Calculated properties

Q: What does the study of a defect (r2SCAN, against HSE06's band edges, with one trapped carrier's self-interaction removed) give for Mg incorporated on the Ga sublattice (Mg_{Ga}) in ZnGaAlO4 (space group Imma, No. 74)?
A: The defect's formation energy in mid-gap, under the growth that favours it is 0.18 eV.

Q: What does HSE06+D3 give for Sb2OSe2 (space group C2/m, No. 12)?
A: The formation energy is -0.61 eV per atom.

Q: What does r2SCAN+rVV10 give for the (01-1) surface of Cd4Te6O13Cl6 (space group P-1)?
A: The surface energy is 0.47 J/m².

Task: estimate the r2SCAN with independent particles and HSE06's gap, where absorption reaches 1 per μm result for MgCd4Se5 (space group I-4) (gap: HSE06, wavelength: 589, thickness: 500).
Answer: photon energy at which absorption reaches 1 per μm 1.91 eV

Q: What does DFT (PBEsol) give for Sc5SiSe4 (space group I4/m, No. 87)?
A: The density is 4.79 g/cm³, the energy above competing phases is 14 meV/atom and the states at Fermi level is 0.46 per eV per atom.

Task: estimate the DFT (r2SCAN) result for the (301) surface of TiB (space group Pnma).
Answer: surface energy 3.27 J/m²

Q: What does hybrid DFT (HSE06) give for CaVSiO5 (space group C2/c)?
A: The computed least direct gap is 2.45 eV, the density is 3.69 g/cm³ and the energy above competing phases is 12 meV/atom.

Task: estimate the the study of adsorption in HSE06 (starting from r2SCAN+rVV10's structures) result for a (001) slab of PbFCl-type neodymium oxychloride (slab: large).
Answer: adsorption energy of H2O by HSE06 -0.62 eV

Task: estimate the r2SCAN+rVV10 result for a (010) slab of cobalt antimony sulfide (space group Pca21, No. 29) (no spin).
Answer: surface energy 1.00 J/m²

Q: What does r2SCAN+rVV10 give for a (101) slab of GeC6As2H18Cl4 (space group P21/c, No. 14)?
A: The surface energy is 0.14 J/m².

Task: estimate the DFT (r2SCAN) result for CaNi2Al (space group Pmma, No. 51).
Answer: mean energy of a set of vacancies 1.27 eV

Task: estimate the r2SCAN+rVV10 result for a (100) slab of Sn5O6 (space group P21/c, No. 14).
Answer: surface energy 0.31 J/m²

Q: What does DFT (r2SCAN) give for CaLaCd4 (space group Imm2, No. 44)?
A: The formation energy is -0.40 eV per atom.

Task: estimate the r2SCAN+rVV10 result for lead sulfide (space group Pnma, No. 62).
Answer: net magnetic moment 0.00 μB per atom

Q: What does DFT (r2SCAN) give for a (20-21) slab of W2GaC (space group P63/mmc, No. 194)?
A: The surface energy is 1.78 J/m².

Task: estimate the DFT (r2SCAN) result for Li2Ca6Tl (space group P-62m).
Answer: shear modulus 6 GPa and Young's modulus 17 GPa

Task: estimate the HSE06+D3 result for Na2PtSe2 (space group Cmc21, No. 36).
Answer: net magnetic moment 0.00 μB per atom

Q: What does DFT (r2SCAN) give for Ca3Cu2Zn3 (space group Cmcm, No. 63)?
A: The volume is 21.0 Å³ per atom.

Q: What does r2SCANh give for Sm3Au3Sb4 (space group I-43d) (remark: 4f moments left out)?
A: The net magnetic moment is 0.00 μB per atom.

Task: estimate the HSE06, with the vacuum from r2SCAN+rVV10 result for the (010) surface of AgMo2SbO8 (space group C2/m).
Answer: ionisation energy by HSE06 6.19 eV and electron affinity by HSE06 at the most stable face 3.84 eV

Q: What does DFT (r2SCAN) give for K2AsP2 (space group Fddd, No. 70)?
A: The density-of-states mass of the electrons is 2.46 mₑ, the density-of-states mass of the holes is 3.61 mₑ, the mean hole mass in r2SCAN is 2.67 mₑ, the electrons' least distance to the next band, among the states near their edge is 0.00 eV, the electron mass in the lightest direction is 0.52 mₑ and the electron mass in the heaviest direction is 6.10 mₑ.

Task: estimate the r2SCAN with independent particles and HSE06's gap, at 589 nm result for aragonite-type barium carbonate (gap: HSE06, wavelength: 589, thickness: 500).
Answer: refractive index at 589 nm, if that lies below the direct gap 1.66 and birefringence at 589 nm, if that lies below the direct gap 0.153

Q: What does r2SCAN+rVV10 give for Y5BiTe5 (space group Cm, No. 8)?
A: The mean surface energy of the equilibrium shape is 0.592 J/m², the share of the equilibrium shape on its main form of face is 61 %, the flatness of the equilibrium shape is 1.06, the elongation of the equilibrium shape is 1, the sphericity of the equilibrium shape is 0.83 and the formation energy of a 5 nm particle is -1.398 eV per atom.

Q: What does r2SCAN+rVV10, against HSE06's band edges give for Ge incorporated on the As sublattice (Ge_{As}) in hatchite (TlAgPbAs2S5)?
A: The defect's deepest level, from the nearer band edge is 0.91 eV, the defect's donor level, below the conduction-band bottom is 1.21 eV and the dopant acceptor level above the valence-band top is 0.91 eV.